Calculated properties

At the r²SCAN level, a neutral V(W) center in NiIr9W2 (No. 123) (simulation box of 48 atoms) shows an average outward breathing displacement of the defect's nearest neighbours of -0.007 Å and a largest displacement of a host atom of 0.063 Å. According to r²SCAN, a neutral In(Ag) center in InAgCa2 (No. 225) (simulation box of 32 atoms) has an average outward breathing displacement of the defect's nearest neighbours of 0.055 Å and a largest displacement of a host atom of 0.055 Å. At the r²SCAN level, a neutral Cd(Te) center (site 2 of 4) in Cd2STe (No. 160) (simulation box of 48 atoms) shows an average outward breathing displacement of the defect's nearest neighbours of 0.010 Å and a largest displacement of a host atom of 0.194 Å. According to r²SCAN, a neutral La vacancy in LaLuCu2O2Se2 (P4mm) (32-atom cell) has an average outward breathing displacement of the defect's nearest neighbours of 0.140 Å and a largest displacement of a host atom of 0.140 Å.